Simulation summary

Calculations on the reaction O-H* + Mo(cht)(CO)3 → O-Mo(CO)3(cht·H)* (Mo(cht)(CO)3 = tricarbonyl(cycloheptatriene)molybdenum) at a full inhibitor layer of trimethoxy(propyl)silane (bound by Si(nPr)(OMe)3 + H* → SiC5H13O2* + CH4O; 2.8 per nm²), less one molecule per cell, on a-SiO2 (4.1 OH/nm²) (surface cell area 1.45 nm²) with rev-vdW-DF2//r2SCAN+rVV10 (remark: not checked against measurements; an unconfirmed saddle; one patch of a glass that a learned potential made; the slab has a lower form) yield a transition-state energy relative to the separated reactants of 0.65 eV, a surface reaction barrier starting from the adsorbed state of 1.53 eV and a TS energy on the inhibited surface relative to that on the uninhibited surface, each at its best site of 0.61 eV.
With HSE06-D3(BJ)//r2SCAN+rVV10, we obtain for the reaction O-H* + HfCl4 → O-HfCl3* + HCl at a full inhibitor layer of bis(dimethylamino)dimethylsilane (bound by SiMe2(NMe2)2 + H* → SiC4H12N* + C2H7N; 2.0 per nm²) on amorphous TiO2 with 4.1 OH per nm² (1.46 nm² cell) (remark: not checked against measurements; from a constrained structure, not a true saddle; one patch of a glass that a learned potential made; the products lie above the transition state) a transition-state energy relative to the separated reactants of -0.80 eV and a TS energy on the inhibited surface relative to that on the uninhibited surface, each at its best site of 0.88 eV.
With rev-vdW-DF2//r2SCAN+rVV10, we obtain for the reaction MoF6 → MoF5* + F* at a full inhibitor layer of butylphosphonic acid (bound by BuPO3H2 + OH* → PC4H10O3* + H2O; 5.4 per nm²) on a-Al2O3 (7.2 OH/nm²) (surface cell area 1.11 nm²) (remark: not checked against measurements; from a constrained structure, not a true saddle; one patch of a glass that a learned potential made; the reference layer relaxed to a lower form; the slab has a lower form) a transition-state energy relative to the separated reactants of 5.71 eV, a surface reaction barrier starting from the adsorbed state of 6.01 eV and a TS energy on the inhibited surface relative to that on the uninhibited surface, each at its best site of 7.15 eV.
Calculations on the reaction [C4H10O3P]* + Ru(chd)(CO)3 → [C4H10O3P]Ru(chd)(CO)2* + CO (Ru(chd)(CO)3 = tricarbonyl(1,3-cyclohexadiene)ruthenium) at a full inhibitor layer of butylphosphonic acid (bound by BuPO3H2 → PC4H10O3* + ½ H2; 5.6 per nm²), less one molecule per cell, on bare TiN(100) (1.78 nm² cell) with r2SCAN+rVV10 (remark: not checked against measurements; from a constrained structure, not a true saddle) yield a transition-state energy relative to the separated reactants of 3.81 eV and a surface reaction barrier starting from the adsorbed state of 4.40 eV.